Simulation summary

crystal  space group  case  theory  remark  mean density of states in a window of roughly ±0.2 eV centred on EF [states/eV per atom]
Pt3TeSe3S2  Cm  -4.5% biaxial strain in the (010) plane  OFR2  -  0.224
W4Mo3  I4/mmm  +2% uniaxial strain along [110]  r²SCAN  doubtful  0.444